First-principles data

With PBE+D3(BJ), we obtain for a sheet of HfTiS2Se2 (space group Pm) (2 layers) an average nearest-neighbor distance ⟨d$_{NN}$⟩ of 2.497 Å, a vertical height h between the lowest and highest atoms of 8.924 Å and a mean interlayer d-spacing of 5.859 Å.
Calculations on the (010) surface of BaPbSn$_{2}$S$_{4}$ (space group C2/m) (10.5 Å thick) with PBEsol yield an average nearest-neighbor distance ⟨d$_{NN}$⟩ of 2.692 Å, a geometric slab thickness excluding atomic radii of 8.834 Å and a shortest interatomic distance of 2.531 Å.
Calculations on the (010) surface of orthorhombic PtSi (space group Pnma) (7.2 Å thick) with PBEsol yield an average nearest-neighbor distance ⟨d$_{NN}$⟩ of 2.377 Å, a geometric slab thickness excluding atomic radii of 5.380 Å and a shortest interatomic distance of 2.350 Å.
Calculations on the (100) surface of ZrBrCl (space group P4/nmm) (11.6 Å film) with PBE yield an average nearest-neighbor distance ⟨d$_{NN}$⟩ of 2.626 Å, a geometric slab thickness excluding atomic radii of 10.74 Å and a shortest interatomic distance of 2.542 Å.
Calculations on the (001) surface of rock-salt ZrN (space group Fm-3m) (6.8 Å film) with PBEsol yield an average nearest-neighbor distance ⟨d$_{NN}$⟩ of 2.214 Å, a geometric slab thickness excluding atomic radii of 4.690 Å and a shortest interatomic distance of 2.145 Å.
With LDA, we obtain for the (001) surface of Ti$_{2}$N (space group I4$_{1}$/amd) (4.4 Å thick) an average nearest-neighbor distance ⟨d$_{NN}$⟩ of 2.059 Å, a geometric slab thickness excluding atomic radii of 2.480 Å and a shortest interatomic distance of 2.055 Å.
Calculations on a two-dimensional (2D) nanosheet of In$_{3}$Ga$_{3}$Se$_{5}$Te (space group Cm) (2 ML) with r2SCAN+D3(BJ) yield an average nearest-neighbor distance ⟨d$_{NN}$⟩ of 2.522 Å, a vertical height h between the lowest and highest atoms of 13.66 Å and a mean interlayer d-spacing of 8.360 Å.
With PBEsol, we obtain for the (010) surface of InAl3As4 (space group Cm) (8.2 Å film) an average nearest-neighbor distance ⟨d$_{NN}$⟩ of 2.463 Å, a geometric slab thickness excluding atomic radii of 6.895 Å and a shortest interatomic distance of 2.426 Å.
Calculations on the (010) surface of ZrTi$_{2}$N$_{3}$ (space group Immm) (8.8 Å thick) with PBE yield an average nearest-neighbor distance ⟨d$_{NN}$⟩ of 2.096 Å, a geometric slab thickness excluding atomic radii of 6.642 Å and a shortest interatomic distance of 2.023 Å.
With PBEsol, we obtain for the (10$\bar{1}$0) surface of NiAs-type CrTe (space group P6$_{3}$/mmc) (14.0 Å thick) an average nearest-neighbor distance ⟨d$_{NN}$⟩ of 2.752 Å, a geometric slab thickness excluding atomic radii of 12.90 Å and a shortest interatomic distance of 2.744 Å.
Calculations on the (11-20) surface of Cd2HgS2Se (space group P3m1) (4.3 Å film) with PBE yield an average nearest-neighbor distance ⟨d$_{NN}$⟩ of 2.507 Å, a geometric slab thickness excluding atomic radii of 2.741 Å and a shortest interatomic distance of 2.478 Å.
With PBEsol, we obtain for the (10-10) surface of wurtzite HgSe (space group P63mc) (11.3 Å film) an average nearest-neighbor distance ⟨d$_{NN}$⟩ of 2.610 Å, a geometric slab thickness excluding atomic radii of 9.254 Å and a shortest interatomic distance of 2.547 Å.
Calculations on the (11-20) surface of CsNdTe2 (space group R-3m) (4.6 Å film) with PBEsol (remark: not the ground state) yield an average nearest-neighbor distance ⟨d$_{NN}$⟩ of 3.203 Å, a geometric slab thickness excluding atomic radii of 2.939 Å and a shortest interatomic distance of 3.005 Å.
Calculations on the (010) surface of VCoCu (space group Imm2) (3.5 Å thick) with PBEsol yield an average nearest-neighbor distance ⟨d$_{NN}$⟩ of 2.336 Å, a geometric slab thickness excluding atomic radii of 2.420 Å and a shortest interatomic distance of 2.281 Å.
Calculations on the (100) surface of ZrTiO$_{4}$ (space group C2) (7.3 Å thick) with PBEsol yield an average nearest-neighbor distance ⟨d$_{NN}$⟩ of 1.879 Å, a geometric slab thickness excluding atomic radii of 6.697 Å and a shortest interatomic distance of 1.783 Å.
With PBEsol, we obtain for the (11$\bar{2}$0) surface of Mg$_{3}$ZnSe$_{4}$ (space group R$\bar{3}$m) (3.8 Å thick) an average nearest-neighbor distance ⟨d$_{NN}$⟩ of 2.460 Å, a geometric slab thickness excluding atomic radii of 3.214 Å and a shortest interatomic distance of 2.240 Å.
With PBEsol, we obtain for the (11$\bar{2}$0) surface of In$_{4}$GaAs$_{4}$Sb (space group R3m) (4.3 Å thick) an average nearest-neighbor distance ⟨d$_{NN}$⟩ of 2.558 Å, a geometric slab thickness excluding atomic radii of 2.819 Å and a shortest interatomic distance of 2.431 Å.
Calculations on a two-dimensional (2D) nanosheet of Mo$_{2}$SSe$_{3}$ (space group P2/m) (thickness 1 layer) with r2SCAN+D3(BJ) yield an average nearest-neighbor distance ⟨d$_{NN}$⟩ of 2.464 Å, a vertical height h between the lowest and highest atoms of 3.370 Å, a lattice parameter a of 3.270 Å and a b lattice parameter of 5.660 Å.
Calculations on the (001) surface of orthorhombic MnP (space group Pnma) (8.8 Å thick) with PBE yield an average nearest-neighbor distance ⟨d$_{NN}$⟩ of 2.274 Å, a geometric slab thickness excluding atomic radii of 8.008 Å and a shortest interatomic distance of 2.237 Å.
Calculations on the (100) surface of VNbS$_{4}$ (space group Cmmm) (12.3 Å thick) with PBEsol yield an average nearest-neighbor distance ⟨d$_{NN}$⟩ of 2.322 Å, a geometric slab thickness excluding atomic radii of 11.54 Å and a shortest interatomic distance of 2.241 Å.
Calculations on the (11$\bar{2}$0) surface of MgZn$_{3}$S$_{2}$Se$_{2}$ (space group P3m1) (6.0 Å thick) with PBE yield an average nearest-neighbor distance ⟨d$_{NN}$⟩ of 2.367 Å, a geometric slab thickness excluding atomic radii of 4.573 Å and a shortest interatomic distance of 2.268 Å.
Calculations on the (010) surface of PdSn (space group Pnma) (7.8 Å thick) with PBEsol yield an average nearest-neighbor distance ⟨d$_{NN}$⟩ of 2.645 Å, a geometric slab thickness excluding atomic radii of 5.996 Å and a shortest interatomic distance of 2.614 Å.
With rev-vdW-DF2, we obtain for a two-dimensional (2D) nanosheet of MoSeTe (space group P$\bar{3}$m1) (3 ML) an average nearest-neighbor distance ⟨d$_{NN}$⟩ of 2.610 Å, a vertical height h between the lowest and highest atoms of 17.06 Å and a mean interlayer d-spacing of 6.785 Å.
Calculations on a two-dimensional (2D) nanosheet of BiSbSeTe$_{2}$ (space group R3m) (thickness 1 layer) with PBE+D3(BJ) yield an average nearest-neighbor distance ⟨d$_{NN}$⟩ of 3.005 Å, a vertical height h between the lowest and highest atoms of 7.176 Å and a lattice parameter a of 4.210 Å.